DFT results

With r²SCAN+rVV10, we obtain for the Se self-interstitial (Seᵢ) in ordered Mg₀.₇₅Cd₀.₂₅Se [P-43m] an interstitial selenium binding energy of -1.45 eV, a relaxation volume Ω_rel of an interstitial selenium atom of 24.2 Å3 and a change in total magnetic moment of the cell on adding one Se atom of 0.00 μB.

With r2SCAN, we obtain for an interstitial Se atom (Seᵢ) in SrZnO₂ [Pnma] an interstitial selenium binding energy of -2.56 eV, a relaxation volume Ω_rel of an interstitial selenium atom of 26.4 Å3 and a change in total magnetic moment of the cell on adding one Se atom of 0.00 μB.